Computed values

With optB88-vdW, we obtain for MoNb₂Si₆ in #21 a density of states within about 0.4 eV of the Fermi energy of 0.308 states/eV per atom.
Calculations on Sn substituting for Ge (site 3 of 4) in Ge2Si in P-1 (1 in 16) with SevenNet-0 (machine-learned potential) yield an energy of substitution of 0.4 eV.
With revPBE+D3(BJ), we obtain for Al₂O₆PbSn in #146 (remark: doubtful: it includes the strain energy of another functional's geometry) a formation energy per atom of -2.0 eV per atom.
Calculations on L11 PdPt in #166 with DFT-PBE yield a density of states within about 0.2 eV of the Fermi energy of 1.806 states/eV per atom and an average electron speed at the Fermi level of 3.507 10⁵ m/s.